MoFe2Al (space group I4/mmm), neutral Al vacancy, 32-atom cell by r2SCAN -> average nearest-neighbor outward relaxation at the defect site -0.075 Å, largest host-atom relaxation distance 0.075 Å
Al2GaN3 (space group No. 36), neutral Al-on-Ga antisite defect, 24-atom simulation cell by PBE -> average nearest-neighbor outward relaxation at the defect site -0.050 Å, largest host-atom relaxation distance 0.056 Å
ordered HgSe0.25S0.75 (space group No. 215), neutral Hg vacancy, 32-atom simulation cell by PBEsol -> average nearest-neighbor outward relaxation at the defect site -0.207 Å, largest host-atom relaxation distance 0.363 Å
Sn3Cd2O8 (space group No. 12), neutral Cd-on-Sn antisite defect (site 2 of 2), 26-atom simulation cell by PBE -> average nearest-neighbor outward relaxation at the defect site 0.111 Å, largest host-atom relaxation distance 0.132 Å
Ni5Pt2IrSi8 (space group No. 6), neutral Pt-on-Ni antisite defect (site 4 of 5), 32-atom simulation cell by PBEsol -> average nearest-neighbor outward relaxation at the defect site 0.065 Å, largest host-atom relaxation distance 0.109 Å
LaRbS2 (space group No. 166), neutral S vacancy, 28-atom simulation cell by PBEsol -> average nearest-neighbor outward relaxation at the defect site 0.126 Å, largest host-atom relaxation distance 0.126 Å
Hf2Si2PI (space group No. 99), neutral Si-on-P antisite defect, 24-atom simulation cell by PBEsol -> average nearest-neighbor outward relaxation at the defect site 0.041 Å, largest host-atom relaxation distance 0.064 Å
Ru3YB2 (space group No. 191), neutral Ru-on-Y antisite defect, 36-atom simulation cell by PBEsol -> average nearest-neighbor outward relaxation at the defect site -0.062 Å, largest host-atom relaxation distance 0.146 Å
BiSbSeTe2 (space group No. 2), neutral Se-on-Bi antisite defect, 30-atom simulation cell by PBE+D3(BJ) -> average nearest-neighbor outward relaxation at the defect site -0.035 Å, largest host-atom relaxation distance 0.247 Å
InAlN2 (space group P3m1), neutral Al vacancy (site 1 of 2), 32-atom cell by PBEsol -> average nearest-neighbor outward relaxation at the defect site 0.258 Å, largest host-atom relaxation distance 0.291 Å
chalcopyrite GaCuSe2, neutral Cu vacancy, 32-atom simulation cell by LDA -> average nearest-neighbor outward relaxation at the defect site -0.141 Å, largest host-atom relaxation distance 0.146 Å
GaIn3P3As (space group No. 160), neutral As vacancy, 32-atom simulation cell by PBEsol -> average nearest-neighbor outward relaxation at the defect site -0.218 Å, largest host-atom relaxation distance 0.304 Å
NbTaO5 (space group No. 6), neutral O vacancy (site 5 of 5), 28-atom simulation cell by PBE -> average nearest-neighbor outward relaxation at the defect site 0.312 Å, largest host-atom relaxation distance 0.372 Å
ordered InP0.5Sb0.5 (space group No. 160), neutral P vacancy, 28-atom simulation cell by r2SCAN -> average nearest-neighbor outward relaxation at the defect site -0.294 Å, largest host-atom relaxation distance 1.207 Å
Ti2ZrPb3O9 (space group No. 35), neutral Ti vacancy, 30-atom simulation cell by PBEsol -> average nearest-neighbor outward relaxation at the defect site 0.301 Å, largest host-atom relaxation distance 1.154 Å
HfZrH4 (space group C2/m), neutral Hf-on-Zr antisite, 24-atom cell by PBE -> average nearest-neighbor outward relaxation at the defect site -0.026 Å, largest host-atom relaxation distance 0.027 Å
Al2Ta3Ti3C4 (space group No. 156), neutral C vacancy (site 2 of 4), 48-atom simulation cell by r2SCAN -> average nearest-neighbor outward relaxation at the defect site 0.053 Å, largest host-atom relaxation distance 0.060 Å
Pt2Al3 (space group P-3m1), neutral Al vacancy (11-fold site), under -0.8% of biaxial strain in the (0001) plane, 30-atom cell by PBEsol -> average nearest-neighbor outward relaxation at the defect site -0.044 Å, largest host-atom relaxation distance 0.171 Å
ordered WSe0.25Te1.75 (space group No. 6), neutral Te vacancy (site 6 of 7), 24-atom simulation cell by rev-vdW-DF2 -> average nearest-neighbor outward relaxation at the defect site -0.142 Å, largest host-atom relaxation distance 0.204 Å
Zr2Hf2CN3 (space group No. 187), neutral N vacancy (next to 6 Hf), 32-atom simulation cell by PBEsol -> average nearest-neighbor outward relaxation at the defect site 0.042 Å, largest host-atom relaxation distance 0.043 Å
SnInNb6 (space group No. 200), neutral Sn-on-In antisite defect, 32-atom simulation cell by PBEsol -> average nearest-neighbor outward relaxation at the defect site -0.007 Å, largest host-atom relaxation distance 0.009 Å
TiZrHf2O8 (space group No. 8), neutral Ti-on-Hf antisite defect (site 2 of 2), 36-atom simulation cell by PBE -> average nearest-neighbor outward relaxation at the defect site -0.057 Å, largest host-atom relaxation distance 0.114 Å
ordered InSe0.5S0.5 (space group No. 1), neutral Se vacancy (site 2 of 4), 32-atom simulation cell by PBE+D3(BJ) -> average nearest-neighbor outward relaxation at the defect site -0.303 Å, largest host-atom relaxation distance 0.394 Å
Al3FeLu2 (space group No. 166), neutral Lu vacancy, 24-atom simulation cell by PBE -> average nearest-neighbor outward relaxation at the defect site -0.002 Å, largest host-atom relaxation distance 0.207 Å
GeTiO4 (space group No. 216), neutral Ge vacancy, 24-atom simulation cell by PBEsol -> average nearest-neighbor outward relaxation at the defect site -0.061 Å, largest host-atom relaxation distance 0.061 Å
Nb2CSn MAX phase (space group P63/mmc), neutral C vacancy, 32-atom cell by PBEsol -> average nearest-neighbor outward relaxation at the defect site -0.008 Å, largest host-atom relaxation distance 0.036 Å
AlScY2N4 (space group No. 10), neutral N vacancy (next to 1 Al, 2 Sc and 3 Y), 32-atom simulation cell by PBEsol -> average nearest-neighbor outward relaxation at the defect site 0.065 Å, largest host-atom relaxation distance 0.152 Å
NbRbO3 (space group No. 99), neutral Rb vacancy, 30-atom simulation cell by PBE -> average nearest-neighbor outward relaxation at the defect site 0.078 Å, largest host-atom relaxation distance 0.159 Å
Mg2GeSiN4 (space group No. 7), neutral Mg vacancy (site 2 of 2), 32-atom simulation cell by PBE -> average nearest-neighbor outward relaxation at the defect site 0.184 Å, largest host-atom relaxation distance 0.258 Å
MgGePb2N4 (space group I-4), neutral Ge vacancy, 32-atom cell by LDA -> average nearest-neighbor outward relaxation at the defect site 0.286 Å, largest host-atom relaxation distance 0.330 Å
AlGaNi4Re2 (space group No. 12), neutral Re-on-Ga antisite defect, 32-atom simulation cell by PBEsol -> average nearest-neighbor outward relaxation at the defect site 0.004 Å, largest host-atom relaxation distance 0.093 Å
β-Ge3N4 (space group No. 176), neutral N vacancy (site 1 of 2), 28-atom simulation cell by PBE -> average nearest-neighbor outward relaxation at the defect site -0.095 Å, largest host-atom relaxation distance 0.118 Å